When an O atom (bonded to 1 In and 2 Ga; 3.06 Å from the defect) at an O vacancy (charge 0; the missing O was bonded to 1 In and 2 Ga; nearest metals Ga at 1.5 Å, In at 1.9 Å, Ga at 2.7 Å, Zn at 3.2 Å and Zn at 3.3 Å) in low-density a-InGaZnO4 (ρ = 4.75 g/cm³) is calculated with HSE06 on r²SCAN geometries (remark: such values missed their lab check; a learned potential made the glass), the oxygen-17 quadrupolar coupling C_Q is 4.46 MHz.
We ran LAK on r²SCAN geometries on an O atom (bonded to 2 In and 2 Zn; 3.43 Å from the defect) at interstitial H (charge -1; as H on metal; nearest metals In at 1.8 Å, Zn at 2.3 Å, In at 2.8 Å, Zn at 3.0 Å and Zn at 3.1 Å) in a-InGaZnO (In:Ga:Zn = 4:2:3) (remark: such values missed their lab check; a learned potential made the glass; usually not the lowest form at this charge) and found that its oxygen-17 quadrupolar coupling C_Q is 1.99 MHz.
We ran r²SCAN on an O atom (bonded to 2 In and 2 Zn at 1.95 to 2.17 Å) in a-InGaZnO (In:Ga:Zn = 2:1:1) (defect-free, quenched sample 6) (remark: such values missed their lab check; a learned potential made the glass) and found that its oxygen-17 quadrupolar coupling C_Q is -2.10 MHz and its EFG tensor asymmetry is 0.55.
We ran LAK on r²SCAN geometries on an O atom (bonded to 2 In and 1 Ga at 1.86 to 2.14 Å) in amorphous In-Ga-O with In:Ga = 3:1 (defect-free, quenched sample 3) (remark: such values missed their lab check; a learned potential made the glass) and found that its oxygen-17 quadrupolar coupling C_Q is 5.01 MHz.